Sn$_{12}$In$_{17}$ (I-43m), (110) face by DFT (r2SCAN) (remark: on (110), next to In) → activation barrier E$_a$ for CO$_2$(ads) dissociation calculated with the r2SCAN functional 1.49 eV, r2SCAN CO$_2$(g) dissociative chemisorption barrier 1.403 eV, CO$_2$ dissociation TS energy (r2SCAN) 1.40 eV
Sc4Sb3Te (Cmmm), (010) surface by DFT (r2SCAN) (remark: on the Sc2SbTe side of (010), next to Sc) → activation barrier E$_a$ for CO$_2$(ads) dissociation calculated with the r2SCAN functional 1.20 eV, r2SCAN CO$_2$(g) dissociative chemisorption barrier 0.301 eV, dissociative chemisorption energy of CO$_2$ with fragments on neighbouring sites at the r²SCAN level 0.12 eV, CO$_2$ dissociation TS energy (r2SCAN) 0.30 eV
BeCdSn2As4 (I-42m), (102) surface by DFT (r2SCAN) (remark: on (102), C nearest to Be, O to As and Be) → activation barrier E$_a$ for CO$_2$(ads) dissociation calculated with the r2SCAN functional 1.68 eV, r2SCAN CO$_2$(g) dissociative chemisorption barrier 1.505 eV, CO$_2$ dissociation TS energy (r2SCAN) 1.50 eV
TaZrN (P4/nmm), (001) face by DFT (r2SCAN) (remark: on (001), next to Zr) → activation barrier E$_a$ for CO$_2$(ads) dissociation calculated with the r2SCAN functional 1.47 eV, r2SCAN CO$_2$(g) dissociative chemisorption barrier 0.305 eV, CO$_2$ dissociation TS energy (r2SCAN) 0.30 eV